[r2SCAN+U shifted to the HSE06 gap] CrTiO3(OH) (space group Pmc21, No. 26): RI at 589 nm (along a) = 2.28, refractive index n along [010] at λ = 589 nm = 2.15, n_c(589 nm) = 2.20
[r2SCAN+rVV10] Ge2O3 (space group R-3, No. 148): effective mass of electrons in the (001) plane = 1.0 m₀, electron effective mass along [001] = 1.9 m₀
[r²SCAN] BaTeO4 (space group Pbcn): formation energy from the elements = -1.9 eV/atom
[r²SCAN] Pd5BiSb (space group P4/mmm, No. 123): absorptive part ε_2 of the interband dielectric function averaged from 800 to 2500 nm = 29
[r²SCAN] copper (space group Fm-3m, No. 225): rigidity modulus = 57.6 GPa, E = 155 GPa, transverse contraction ratio = 0.34, density = 9.22 g/cm3, bulk modulus B = 164 GPa, universal anisotropy index A^U = 1.8 [measured: shear modulus 45.5 GPa (polycrystal, 291 K, worked, oscillation method), Young's modulus 120 GPa (293 K, soft), Poisson's ratio 0.35 (annealed), density 8.92 g/cm³ (annealed), bulk modulus 142 GPa (0 K)]
[r²SCAN] Ir2Ga9 (space group P21/c): bulk modulus K = 108 GPa
[r2SCAN+U] Bi3MnO6 (space group Cmc21): formation energy from the elements = -1.5 eV/atom
[r2SCAN with spin–orbit coupling] Pb2(HF2)(PF6)F2 (space group P-1, No. 2): valence-band spin splitting = 0.00 meV, linear spin-splitting coefficient for holes = 0.00 eV Å, spin splitting of the conduction band = 0.00 meV, SOC-induced spin-splitting parameter α (conduction band) = 0.00 eV Å